Q: What does GGA-PBEsol give for the Au-Cu-Sn compound AuCuSn2 [P-3m1]?
A: The elastic stiffness c13 is 64.09 GPa, the elastic stiffness c33 is 174.0 GPa and the elastic stiffness c44 is 43.82 GPa.

Q: What does SevenNet-0 (machine-learned potential) give for a neutral missing N atom (site 1 of 3) in ordered In0.4Al0.6N [R-3m] (40-atom cell, from the pure elements)?
A: The E_f is 2.26 eV.

Q: What does GGA-PBE give for ordered Sc0.4In0.2Al0.4N [Cm]?
A: The a-axis lattice constant is 10.25 Å, the unit-cell edge length b is 3.085 Å and the unit-cell edge length c is 7.661 Å.

Task: estimate the DFT-LDA result for a (001) film of SrS (about 9 Å thick, with Ca for the outermost Sr).
Answer: IP 5.26 eV

Task: estimate the GGA-PBEsol result for RhIrO4 (rhodium iridium oxide) [Cmmm].
Answer: mean density of states in a window of roughly ±0.4 eV centred on E_F 0.487 states/eV per atom

Task: estimate the GGA-PBEsol result for the (11-20) surface of ZrWN2 [P-6m2] (3.6 Å film).
Answer: surface energy per unit area 1.52 J/m^2

Q: What does GGA-PBEsol give for the (11-20) ordered Sc0.5Ga0.5N surface [R-3m] (4.7 Å film)?
A: The IP is 3.87 eV.

Task: estimate the MACE-MPA-0 (machine-learned potential) result for a neutral N vacancy in Ta6CN2 [P-31m] (27-atom cell, from the pure elements).
Answer: E_f 3.21 eV

Q: What does PBEsol+D3(BJ) give for the (11-20) ordered Al0.75In0.25As0.25Sb0.75 surface [R3m] (4.3 Å film) (remark: doubtful: it includes the strain energy of another functional's geometry)?
A: The surface energy per unit area is 0.94 J/m^2.

Task: estimate the r2SCAN+rVV10 result for the (110) surface of B2 MgSc [Pm-3m] (7.6 Å film).
Answer: surface energy per unit area 1.28 J/m^2

Task: estimate the GGA-PBE result for a neutral missing Pb atom (next to 4 Ge) in Pb3Ge2Si [P3m1] (24-atom cell).
Answer: average outward movement of the atoms coordinating the defect site -0.905 Å and max. displacement of host atoms 3.146 Å

Task: estimate the HSE06@PBE result for the (110) MgGeP2 surface [I-42d] (8.2 Å film).
Answer: calculated E_gap 1.76 eV
As measured, bulk MgGeP2 (sphalerite, F-43m) has a band gap of 2.0 eV.